First-principles data

## BaTiO2Te (I4mm)
MACE-MPA-0 (machine-learned potential) results
formation energy: -2.14 eV per atom

## InAl2Sb2As (P3m1)
revPBE+D3(BJ) results
formation energy: -0.08 eV per atom

## PtNiSi (platinum nickel silicide) (F-43m)
vdW-DF2 results
remark: doubtful: it includes the strain energy of another functional's geometry
formation energy: -0.29 eV per atom

## rock-salt CsH (Fm-3m)
DFT (r2SCAN) results
formation energy: -0.26 eV per atom
observed: formation enthalpy = -54.2 kJ/mol, or -0.281 eV/atom (rock-salt, 298 K)

## Cs2MnNiF6 (R3m)
PBE+U results
formation energy: -2.83 eV per atom

## ordered Y₃Sc₀.₅Ga₀.₅N₄ (C2/m)
DFT (PBEsol) results
remark: doubtful: it includes the strain energy of another functional's geometry
formation energy: -1.64 eV per atom

## CoFeTiO₅ (cobalt iron titanium oxide) (Cm)
DFT (PBEsol) results
formation energy: -1.83 eV per atom

## ordered PtGe₀.₅Si₀.₅ (Pmn2₁)
revPBE results
remark: doubtful: it includes the strain energy of another functional's geometry
formation energy: -0.52 eV per atom

## SrFeTaO₅ (strontium iron tantalum oxide) (C2/c)
PBE+U results
formation energy: -2.93 eV per atom

## In₂GaSc₃N₆ (indium gallium scandium nitride) (Cm)
PET-MAD-S 1.6 (machine-learned potential) results
formation energy: -1.10 eV per atom

## ordered Sc₀.₅In₀.₅N (P-3m1)
WC results
remark: doubtful: it includes the strain energy of another functional's geometry
formation energy: -0.93 eV per atom

## Ti3AlC2 (P63/mmc)
DFT-LDA results
remark: doubtful: it includes the strain energy of another functional's geometry
formation energy: -0.85 eV per atom